PBE gives Heusler LiAg2In an average DOS within approximately ±0.2 eV of the Fermi level of 0.286 states/eV per atom and a ⟨v_F⟩ of 12.22 10⁵ m/s.
PBEsol predicts that WPdGe (P-62m) has an average DOS within approximately ±0.2 eV of the Fermi level of 0.703 states/eV per atom.
PW91 gives ScNbSi2 (Pmc2_1) (biaxial ε_∥ = -0.5%, (001) plane) an average DOS within approximately ±0.2 eV of the Fermi level of 0.266 states/eV per atom.
LDA gives AlInMnNi (P4/mmm) an average DOS within approximately ±0.2 eV of the Fermi level of 0.497 states/eV per atom, a spin polarization P close to the Fermi level of -16.36 % and a largest atomic spin magnetic moment of 2.263 μ_B.
r2SCAN gives LaTiO2Te (P4/mmm) an average DOS within approximately ±0.2 eV of the Fermi level of 0.427 states/eV per atom.
rSCAN predicts that Zr2TaNbSi4 (P2/m) has an average DOS within approximately ±0.2 eV of the Fermi level of 0.560 states/eV per atom.
PBEsol gives InGaNAs (R3m) (uniaxial [11-20] strain of -1.5%) an average DOS within approximately ±0.2 eV of the Fermi level of 0.316 states/eV per atom, a strain energy of 0.926 meV per atom and a σ_uniaxial (tensile > 0) of -0.896 GPa.
LDA gives C15 CaAl2 (Fd-3m) (1 GPa) an average DOS within approximately ±0.2 eV of the Fermi level of 0.474 states/eV per atom.
rSCAN predicts that molybdenum has an average DOS within approximately ±0.2 eV of the Fermi level of 0.573 states/eV per atom and a ⟨v_F⟩ of 8.370 10⁵ m/s.
rSCAN predicts that Ta2Ag (P-3m1) has an average DOS within approximately ±0.2 eV of the Fermi level of 0.686 states/eV per atom and a ⟨v_F⟩ of 5.352 10⁵ m/s.
PBE gives a freestanding sheet of TaSnS2Se2 (biaxially strained in plane by +1.6%) an average DOS within approximately ±0.2 eV of the Fermi level of 0.396 states/eV per atom, a strain energy of 3.909 meV per atom and an average in-plane stress σ_2D (+ tensile, − compressive) of 1.036 N/m.
LDA gives a freestanding sheet of TiSnS4 an average DOS within approximately ±0.2 eV of the Fermi level of 0.162 states/eV per atom.